Simulation summary

compound, system, functional, remark, ¹H isotropic hyperfine coupling constant [MHz], principal ¹H hyperfine coupling constant of least magnitude [MHz], second-strongest principal hyperfine coupling to the hydrogen-1 nucleus [MHz], A_max(¹H) (hyperfine principal value of largest magnitude) [MHz]
non-crystalline InGaZnO4, "H atom (neighbours Ga at 1.59 Å (which has 3 O), Zn at 1.84 Å (4 O); nearest O at 2.50 and 2.75 Å) at an O vacancy holding one H (charge 0; as H on metal; the missing O was bonded to 1 In, 1 Ga and 1 Zn; nearest metals Ga at 1.8 Å, Zn at 2.1 Å, In at 2.5 Å, Zn at 2.7 Å and Zn at 3.2 Å)", HSE06 on r²SCAN geometries, not checked against measurements; a learned potential made the glass; it may ionize in a larger cell; this form is never the stable one in HSE06, 11.6, 8.1, 8.9, 17.8